Calculated properties

r²SCAN+rVV10 run on Nb(110) surface carrying 6.5 adsorbed fluorine atoms per nm², with no termination before adsorption, 0.92 nm² surface cell (remark: from a provisional projection) finished: mean ICOHP per F-Nb bond, added F with 3 Nb neighbors = -2.13 eV, mean BO(F–Nb) by ICOBI, added F bonded to 3 Nb = 0.22